compound & space group & case & theory & result & experiment \\
\hline
RhCoAl2 & P4/mmm & - & r²SCAN & lattice constant a 2.920 Å; lattice constant c 5.772 Å & - \\
ZnSnO3 & R32 & Ag_Zn, 25% Ag substitution & PBE & lattice constant a 5.406 Å; lattice constant c 14.54 Å; mean distance from the doped site to its 3 nearest neighbours 2.236 Å; change in volume per atom 3.088 % & - \\
ordered Zr0.4Ti0.6N & R-3m & O_N (next to 6 Ti), 5% O substitution & PBEsol & lattice constant a 3.081 Å; lattice constant c 37.66 Å; mean distance from the doped site to its 6 nearest neighbours 2.219 Å; change in volume per atom 0.208 % & - \\
HgBe3S4 & Cm & - & PBE & lattice constant a 13.55 Å; lattice constant b 3.580 Å; lattice constant c 6.360 Å; β of the conventional cell 116.5 ° & - \\
SiGe2C & P-4m2 & In_Si, on 1 of 8 sublattice sites & PBEsol & lattice constant a 3.553 Å; lattice constant c 5.276 Å; mean distance from the doped site to its 4 nearest neighbours 2.498 Å; change in volume per atom 1.400 % & - \\
SbNbS4 & P-6m2 & W substituting for Nb, 25% W & PBE+D3(BJ) & lattice constant a 3.397 Å; lattice constant c 12.08 Å; mean distance from the doped site to its 6 nearest neighbours 2.444 Å; change in volume per atom -0.573 % & - \\
tetragonal BaTiO3 & - & - & PBEsol & lattice constant a 3.967 Å; density 6.045 g/cm³; mean distance to the nearest neighbour 2.089 Å; mean distance from Ba to its 8 nearest neighbours 2.798 Å & a = 3.995, c = 4.034 Å (tetragonal, 298 K), density 6.02 g/cm³ (tetragonal, calculated from crystal structure) \\
TaS2 & - & Cl_S in a sheet, on 1 of 24 sublattice sites & r²SCAN & lattice constant a 3.404 Å; height between the outermost atoms 3.293 Å; mean distance from the doped site to its 3 nearest neighbours 2.734 Å; change in area per atom 1.087 % & - \\